{"formula": "cubic Ge", "sg": "Fd-3m", "case": "Pt dopant on the Ge lattice site at the Shockley partial with 90° between its line and Burgers vector, Burgers vector 1/6⟨112⟩, line along ⟨110⟩, glide plane (111), core structure: glide set, with the double-period reconstruction, one defect per 16.1 Å of line", "xc": "dielectric-dependent r²SCAN hybrid on r²SCAN geometries", "remark": "the same calculation in r2SCAN missed its lab check in Si; an electronic state is unsure", "defect–dislocation interaction energy at E_F = E_g/2 above the VBM, attraction counted as positive, charge -2 at the core and 0 in bulk [eV]": 0.96}
{"formula": "one Cs atom on free-standing monolayer 1H-WS2 with a vacancy of one W and three of its S neighbours (cut from the upper face)", "xc": "HSE06+rVV10 on r²SCAN+rVV10 geometries", "remark": "the same calculation in r2SCAN+rVV10 missed its lab check", "E_ads at the most favorable site, referenced to the isolated atom, positive for binding [eV]": 3.12, "saddle-point energy for permeation relative to the free atom [eV]": 1.98, "energy at the most stable site relative to an adatom on the pristine sheet [eV]": -1.48, "energy change from an adatom on the pristine sheet to the transition state for crossing the sheet [eV]": 3.62}
{"formula": "HfZrO4", "sg": "Pc", "case": "Sc–Sc complex (Sc_Hf–Sc_Hf), polar orthorhombic phase, Hf and Zr in alternate (001) planes, charge -1, spin 1/2, about C1 symmetry, nucleus: O with 2 Zr at 2.04 to 2.14 Å and 1 Hf at 2.15 Å, 2.77 Å from the atom with the most spin", "xc": "DD-PBE0 on HSE06 geometries", "remark": "this charge is never the stable one", "¹⁷O isotropic hyperfine coupling constant [MHz]": -5.07, "A_dip(¹⁷O) (A∥ = A_iso + 2A_dip) [MHz]": -4.60, "¹⁷O quadrupole coupling constant [MHz]": 2.10, "atomic spin population (Voronoi partitioning) [electrons]": 0.024}
{"formula": "a Ge vacancy near the interface of SiO2 on Si0.75Ge0.25(110) strained to Si", "case": "6.5 Å into the Si0.75Ge0.25 from interface 2, at a site bonded to 1 Ge + 3 Si, Fermi level at the VBM of Si0.75Ge0.25, against Ge", "xc": "r²SCAN", "remark": "one site in one model; includes a wider rearrangement of the stack; not checked against measurements", "formation energy (q = 0) [eV]": 3.21, "formation energy (q = -1) [eV]": 3.47, "formation energy (q = -2) [eV]": 4.02}
{"formula": "N at a subsurface interstitial site of Sc-terminated ScSi(010)", "case": "axes c < a < b, the most weakly bound atom of an adsorbed layer of 10.3 N atoms/nm² (6 per cell), with the others left on the surface, most stable site 2.15 to 4.3 Å deep", "xc": "r²SCAN+rVV10 on rescaled rev-vdW-DF2 geometries", "remark": "the same calculation in rev-vdW-DF2 missed its lab check on pure metals; a host atom moved far off its site", "E_rel with respect to N_ads [eV]": 0.46}
{"formula": "H diffusion along the Σ3 (112)[1-10] symmetric tilt grain boundary in fcc Al", "xc": "RPBE", "remark": "the same calculation in r2SCAN missed its lab check", "energy of substitutional H above the most favourable H configuration there [eV]": 0.35, "relative stability of the H interstitial (energy above the lowest-energy H state there) [eV]": 0.00}
{"formula": "ZrN", "sg": "Fm-3m", "case": "in uniaxial strain normal to (111), lateral lattice held", "xc": "r²SCAN", "remark": "past the first instability in r2SCAN", "strain energy at 18% tensile strain [meV/atom]": 421.8, "strain energy at 21% tensile strain [meV/atom]": 554.4, "strain energy at 24% tensile strain [meV/atom]": 699.6, "strain energy at 27% tensile strain [meV/atom]": 856.0, "strain energy at 30% tensile strain [meV/atom]": 1022.2, "strain energy at 33% tensile strain [meV/atom]": 1196.7}
{"formula": "isolated hydrogen atom adsorbed on pristine monoclinic ZrO2(-111)", "xc": "transition-state theory on r²SCAN+rVV10", "remark": "this method missed its lab check on barriers; it may desorb before it hops; the saddle lies beneath the surface; may depend on the cell and k-mesh", "Γ_hop per path in the second easiest direction at 25 °C [s⁻¹]": 4.8e-20, "Γ_hop per path in the second easiest direction at 100 °C [s⁻¹]": 1.5e-13, "Γ_hop per path in the second easiest direction at 250 °C [s⁻¹]": 3.8e-06, "Γ_hop per path in the second easiest direction at 400 °C [s⁻¹]": 0.047}
{"formula": "amorphous In-Ga-O with In:Ga = 2:1", "case": "O atom (neighbours Ga at 1.81 Å (which has 4 O), In at 2.05 Å (6 O), In at 2.08 Å (6 O); 3.52 Å from the defect) at an O vacancy (charge +2; the missing O was bonded to 2 In and 1 Ga; nearest metals Ga at 1.9 Å, In at 2.5 Å, In at 2.8 Å, In at 3.2 Å and In at 3.6 Å)", "xc": "r²SCAN ΔSCF", "remark": "not checked against measurements; a learned potential made the glass; includes a lasting rearrangement of the glass; without the cell's charged background, about 0.2 eV higher per unit of positive charge", "XPS chemical shift ΔE_b of the O 1s level relative to its mean in the defect-free film [eV]": -0.30}
{"formula": "amorphous In2O3", "case": "In atom (with a share of the trapped electrons; neighbours O at 2.21, 2.22, 2.24, 2.29 and 2.49 Å; nearest metal In at 2.99 Å; 1.98 Å from the defect) at an O vacancy with one H 2.5 Å away (charge -1; as H on metal; the missing O was bonded to 3 In; the metals nearest to the vacant site are In at 1.7 Å, In at 2.0 Å, In at 2.5 Å, In at 3.3 Å and In at 4.0 Å)", "xc": "r²SCAN", "remark": "a learned potential made the glass; it may ionize in a larger cell; metals trap two of the electrons, and in HSE06 such forms are almost never as stable as charge +1", "change in s-orbital occupation in the atomic sphere relative to the same atom in the defect-free structure": 0.06}
{"formula": "cubic CoSi2", "sg": "Fm-3m", "case": "one P atom captured by the Si monovacancy, P coordination: 4 Co + 6 Si", "xc": "r²SCAN", "nearest P–Co separation [Å]": 2.24, "nearest P–Si separation [Å]": 2.69, "off-centre distance of phosphorus from the closest ideal silicon site (vacated) [Å]": 0.00}
{"formula": "the gas-phase oxidative addition Rh(MeCp) + CH3OH → RhH(CH3O)(MeCp)", "xc": "PW6B95-D3(BJ)//ωB97X-D3(BJ)", "remark": "the same calculation in ωB97M-V missed its lab check on activation energies", "transition-state enthalpy relative to the separated reactants at 298 K for the triplet pathway [kJ/mol]": 38.2}
{"formula": "cubic Y2O3", "case": "Ca–F complex (Ca_Y–F_O), charge -1, spin 1/2, on the Y site with 6 O at a mean 2.28 Å, about C1 symmetry, nucleus: Y with 6 O at 2.27 to 2.34 Å, 3.83 Å from the atom with the most spin", "xc": "HSE", "remark": "hardly checked against measurements for such a metal; the orbital term is left out, and may be large; the isotropic part lacks core polarization", "⁸⁹Y Fermi contact coupling a_iso [MHz]": -25.5, "⁸⁹Y uniaxial hyperfine constant (A∥ − a_iso)/2 [MHz]": -1.37}
{"formula": "step in which adsorbed RhCl(CO)2 and adsorbed Si react to give adsorbed Rh(CO)2 and adsorbed SiCl on Rh(100)", "xc": "RPBE//rev-vdW-DF2", "remark": "a lower path, on which other bonds change too, may exist", "E_a relative to separately adsorbed reactants [eV]": 0.64}
{"formula": "trigonal Pt2Al3", "sg": "P-3m1", "case": "freestanding 1.48 nm thick membrane with (01-12) surface orientation, made, number of atomic layers N = 21", "xc": "PBEsol on rescaled r²SCAN geometries", "remark": "this method missed its lab check on elements' work functions", "Φ [eV]": 4.74}
{"formula": "P at the coincidence interface of Ru(0001) with N-terminated WC-type TaN(0001)", "case": "substituting for Ru 1.0 Å from the interface plane, one solute atom per 1.01 nm², matched at 16:13 surface cells, rotated by 13.9°, TaN strained by 2.2% and 2.2%", "xc": "r²SCAN", "remark": "not checked against measurements; an idealized interface, with no sites tried inside the TaN", "ΔE_seg (bulk Ru substitutional reference, negative = exothermic segregation) [eV]": -0.69}
{"formula": "CH3CHOH on the Ru(0001) surface at a hexafluoroacetylacetonate precoverage of 1.3 nm⁻²", "case": "1.59 nm² cell, hfac: hexafluoroacetylacetonate", "xc": "rev-vdW-DF2", "remark": "this method missed its lab check on clean surfaces; the clean surface's cell may differ in width", "change in adsorption energy relative to the clean surface (positive = weaker binding) [eV]": -0.23}
{"formula": "the reaction SiH2I2* → SiH2I* + I* on Si-terminated NiSi2(111) precovered with 5.2 CH2CHCH2 per nm²", "case": "1.15 nm² cell", "xc": "harmonic transition-state theory on RPBE//rev-vdW-DF2", "remark": "the layer has a lower arrangement that the search missed; the barrier may be too high, as the path starts above the reactants' lowest state; the surface itself rearranges; the layer rearranges into a higher form than its reference, and a lower one may exist; the search may have missed a lower arrangement of the layer; only an estimate, as no saddle converged", "log10 of the unblocked reaction probability per gas-surface encounter at 300 °C (no blocking by the layer)": -30.6}
{"formula": "3C polytype of SiC (F-43m) with manganese substituting for 3.12% of the silicon at a dopant density of 1.5×10²¹ cm⁻³", "case": "periodically repeated neutral dopants, lattice constants fixed at the undoped r2SCAN values, no SOC", "xc": "TASK on r²SCAN geometries", "remark": "not checked against measurements", "mag. moment/dopant [Bohr magnetons]": 3, "atom-resolved magnetic moment M(Mn) [Bohr magnetons]": 3.25, "magnetic moment on the atoms neighboring Mn [Bohr magnetons]": -0.42}
{"formula": "self-trapped holes (a peroxide at charge +2) in amorphous Ga-Zn oxide (Ga:Zn = 1:5)", "case": "on atoms within a few Å of an O site at the top of the valence band, originally bonded to Zn at 1.90 Å, Zn at 1.98 Å, Zn at 1.98 Å, Zn at 2.01 Å", "xc": "HISS", "remark": "a learned potential made the glass; not checked against measurements, and a related check on crystals missed; a single hole may be bound too weakly; one site in one model; includes a lasting rearrangement of the glass", "correlation energy U [eV]": -1.02}
{"formula": "rock-salt Zn0.67Mg0.33O with 4.17% Sn substitution and 4.17% compensating cation vacancies (both per cation site)", "case": "relaxed lattice parameters and positions (zero stress), one Zn28Mg16Sn2O48 SQS, no configurational averaging", "xc": "r²SCAN", "remark": "the same calculation in r2SCAN+rVV10 missed its lab check", "total energy difference with respect to the wurtzite phase [meV per formula unit]": -1.2}
{"formula": "aqueous [TaO(C5H7O2)2(OH)]", "case": "octahedral, singlet, ligand bound by 4 carbonyl O; ligand, in any protonation state: acetylacetonate", "xc": "B3LYP-D4/C-PCM with 12 explicit outer waters", "mean d(Ta–O_CO) [Å]": 2.101, "d_avg(Ta=O) [Å]": 1.798, "⟨r(Ta–O_OH)⟩ [Å]": 1.927, "number of H-bonds donated to outer-shell waters": 1, "count of accepted hydrogen bonds from outer-sphere water": 5}
{"formula": "hexagonal TaN", "sg": "P-62m", "case": "one I atom captured by the N monovacancy, I coordination: 5 Ta + 6 N", "xc": "RPBE on rescaled r²SCAN geometries", "remark": "not checked against measurements; the small cell strains the interstitial, raising its energy; the small cell strains the trapped impurity, raising its energy", "interstitial I–vacancy binding energy without zero-point correction (positive = attractive) [eV]": 3.16, "E_b(I–vacancy) for interstitial I (positive = bound, incl. r²SCAN ZPE) [eV]": 3.16}
{"formula": "gaseous Al2Cu2(OiPr)10", "case": "from the crystal with space group P21/c, 2 formula units per primitive cell, an ordered model of a disordered crystal", "xc": "r²SCAN on an unrelaxed geometry taken from a crystal", "energy of the S = 1 state relative to the broken-symmetry S = 0 state [kJ/mol]": 4.0, "energy of the S = 0 state relative to the broken-symmetry S = 0 state [kJ/mol]": 47}
{"formula": "anatase TiO2", "sg": "I41/amd", "case": "Cu replacing Ti, spin magnetic moments of 2 and 1 μB in charge states -1 and -2, respectively", "xc": "HISS", "remark": "a lower electronic state was found; the host also self-traps holes; such values missed their lab check", "vertical transition energy for radiative hole capture, initial charge state -2 [eV]": 0.70, "vertical photoionization energy for hole emission from charge state -1 [eV]": 3.16}
{"formula": "orthorhombic RhSi", "sg": "Pnma", "case": "vacancy-mediated Os diffusion, substitutional on the Rh site, paired with a Rh vacancy, b < a < c setting, chemical potentials limited by the elemental phases or spontaneous vacancy formation, competing compounds neglected", "xc": "optB86b-vdW on r²SCAN geometries", "remark": "the same calculation in r2SCAN missed its lab check; diffusion in real samples may be far faster", "diffusion activation energy at the equilibrium vacancy concentration under Rh-rich conditions [eV]": 5.67, "diffusion activation energy at the equilibrium vacancy concentration under Si-rich conditions [eV]": 4.10}
{"formula": "amorphous Ga2O3", "case": "O atom (bonded to 3 Ga; 3.86 Å from the defect) at an O vacancy holding one H (charge +1; as H on metal; the missing O was bonded to 3 Ga; nearest metals Ga at 1.9 Å, Ga at 2.0 Å, Ga at 2.4 Å, Ga at 2.8 Å and Ga at 3.6 Å)", "xc": "HSE06 on r²SCAN geometries", "remark": "such values missed their lab check; a learned potential made the glass", "oxygen-17 quadrupolar coupling C_Q [MHz]": 6.15}
{"formula": "Ta at the Σ9 (221)[1-10] symmetric tilt grain boundary in fcc Ir", "case": "sitting substitutionally on Ir positions, solute excess counted as 2.25 solute atoms per nm²", "xc": "PBEsol + spin-orbit coupling + Landauer transport", "remark": "the same calculation in r2SCAN missed its lab check on pure metals' clean boundaries; may not be converged", "RA_doped − RA_clean [fΩ m²]": 0.124, "ASR (area-specific resistance) [fΩ m²]": 0.796, "mean electron reflection probability [%]": 59.8, "Landauer G/A [×10¹⁵ S/m²]": 0.7517}
{"formula": "a-TiSi2O6", "case": "one CO2 molecule, at one cell's bottleneck, in a ring of 3 Ti, 3 Si and 6 O atoms, centred 2.28 Å from the nearest atom of the undisturbed glass, closest contact O to O 2.58 Å", "xc": "r²SCAN on r²SCAN+rVV10 geometries", "remark": "not checked against measurements; a learned potential made the glass; for the intact gas, which may also react with the glass", "percolation barrier for permeation through the glass, measured from the free gas [eV]": 1.13, "percolation barrier for diffusion through the glass, measured from the deepest site [eV]": 1.33}
{"formula": "C on Hf's site near the interface of monoclinic HfO2(001) on amorphous SiO2", "case": "0.4 Å from interface 2 on the m-HfO2 side, 7-fold O-coordinated site", "xc": "TASK", "remark": "one site in one model; includes a wider rearrangement of the stack; the same calculation in HSE06 missed its lab check", "effective U for charge state 0 [eV]": 4.83}
{"formula": "amorphous Ga-Zn-O with Ga:Zn = 1:1", "case": "O atom (bonded to 2 Ga and 1 Zn; 3.78 Å from the defect) at interstitial H (charge +1; as a hydroxyl; nearest metals Ga at 2.4 Å, Zn at 2.5 Å, Ga at 2.6 Å, Zn at 3.1 Å and Zn at 3.1 Å)", "xc": "LAK on r²SCAN geometries", "remark": "such values missed their lab check; a learned potential made the glass; includes a lasting rearrangement of the glass", "oxygen-17 quadrupolar coupling C_Q [MHz]": 3.81}
{"formula": "amorphous Ga-Zn-O with Ga:Zn = 2:1", "case": "Ga atom (bonded to 4 O; 3.33 Å from the defect) at interstitial H (charge -1; as a hydroxyl; nearest metals Ga at 2.5 Å, Zn at 2.5 Å, Ga at 2.5 Å, Ga at 2.7 Å and Ga at 2.8 Å)", "xc": "r²SCAN", "remark": "not checked against measurements; a learned potential made the glass; metals trap two of the electrons; without the cell's charged background, about 0.2 eV higher per unit of positive charge; with the core hole its sign may differ", "initial-state ΔBE(Ga 1s) vs. the Ga mean in the defect-free film [eV]": -0.09, "ΔE_B(Ga 1s, initial state) with respect to the same site in the defect-free cell [eV]": -0.46}